Computed values

amorphous InGaZnO4, In atom (bonded to 4 O; to 5 O without the defect; 2.78 Å from the defect) at an O vacancy holding one H (charge +1; as H on metal; the missing O was bonded to 2 In, 1 Ga and 1 Zn; nearest metals In at 2.0 Å, Zn at 2.1 Å, Ga at 2.2 Å, In at 2.8 Å and Zn at 3.2 Å) by HSE06 on r2SCAN geometries (remark: such values missed their lab check, which had only other elements; a learned potential made the glass; the sign means little, as η is near 1) → quadrupole coupling constant C_Q of ¹¹⁵In 250 MHz